First-principles data

Compound	Symmetry	System	Method	Remark	Result
ordered In$_{0.25}$Ga$_{0.625}$Al$_{0.125}$P	No. 156	neutral vacant In site (site 1 of 2), 48-atom cell	GGA-PBEsol	doubtful	net μ$_{spin}$ per cell 0.441 Bohr magnetons; maximum local spin moment 0.075 Bohr magnetons
(110)-oriented La$_2$AsSe surface	No. 123	9.1 Å film	r²SCAN	-	surface energy σ 0.60 J m-2
Sn$_3$Ge$_3$Si	No. 8	-	HSE	-	mean density of states in a window of roughly ±0.4 eV centred on E$_F$ 0.029 states/eV per atom
sodium molybdenum chloride (NaMoCl$_6$)	No. 148	neutral vacant Na site, 32-atom cell, from the pure elements	PET-OMat-S (machine-learned potential)	-	formation enthalpy 2.96 eV
strontium hafnium oxide (Sr$_2$Hf$_3$O$_8$)	No. 12	P-on-O substitution (site 2 of 3), 1 in 16	r²SCAN	-	computed max. energy gap near E$_F$ 2.089 eV; computed gap between the highest occupied and lowest unoccupied levels 0.992 eV
niobium molybdenum silicide (Nb$_2$MoSi$_2$)	No. 127	-	GGA-PBEsol	-	mean density of states in a window of roughly ±0.4 eV centred on E$_F$ 0.625 states/eV per atom; polycrystalline shear modulus in the Voigt-Reuss-Hill approximation 128.4 GPa; E$_{Hill}$ 322.2 GPa; elastic stiffness coefficient c$_{11}$ 392.5 GPa; elastic stiffness coefficient c$_{12}$ 146.0 GPa; elastic stiffness coefficient c$_{13}$ 149.0 GPa
RuRh$_2$Pt$_6$ intermetallic	No. 12	neutral vacant Ru site, 36-atom cell	SCAN+rVV10	-	mean density of states in a window of roughly ±0.4 eV centred on E$_F$ 1.349 states/eV per atom
Al2Se2S	P1	-	r²SCAN	-	CBM effective mass 0.39 m_e
Y$_3$Zn$_2$Ga intermetallic	No. 164	-	PET-MAD-S 1.6 (machine-learned potential)	-	enthalpy of formation -0.52 eV/atom
Ti4AuAg	P4/mmm	neutral Au vacancy, 24-atom cell	GGA-PBEsol	-	mean density of states in a window of roughly ±0.4 eV centred on E$_F$ 0.859 states/eV per atom
Ti2Pt9Zn	P4/mmm	-	HSE12s	-	mean density of states in a window of roughly ±0.4 eV centred on E$_F$ 0.415 states/eV per atom
K$_2$Ag$_2$GeS$_4$	No. 70	Ba-on-K substitution, 1 in 8	HSE	-	computed max. energy gap near E$_F$ 2.025 eV; computed gap between the highest occupied and lowest unoccupied levels 0.000 eV
Ba3CaSr4Cd8	R3m	-	GGA-PBEsol	-	average volume per atom 38.0 Å3/atom
niobium chromium ruthenium nitride (Nb$_2$CrRuN$_2$)	No. 99	(110)-oriented surface, 6.4 Å film	r²SCAN	-	work function Φ 3.70 eV
Lu$_2$S$_3$O	No. 8	-	MACE-MPA-0+D3(BJ) (machine-learned potential)	-	polycrystalline shear modulus in the Voigt-Reuss-Hill approximation 24.92 GPa; E$_{Hill}$ 66.86 GPa; LuO$_2$–LuS$_2$ mixing energy (C2/m endmembers as reference) 140.4 meV atom⁻¹; Poisson's ratio ν$_H$ in the Hill approximation 0.341; speed of sound (longitudinal, polycrystalline) 3.979 km/s; speed of sound (shear waves, polycrystal) 1.954 km/s
ScZrZn$_2$ intermetallic	No. 123	neutral Zn antisite on the Zr site, 32-atom cell	HISS	-	mean density of states in a window of roughly ±0.4 eV centred on E$_F$ 0.479 states/eV per atom